We ran PBEsol on a magnesium substitutional on lithium (site 2 of 2) in Föppl-structure LiO (substitution level 1/16) and found that its substitution energy E_sub is 0.1 eV.

We ran HISS on the (100) surface of BaCaCdAs2 [Cmc21] (8.8 Å film) and found that its theoretical energy gap is 1.4 eV.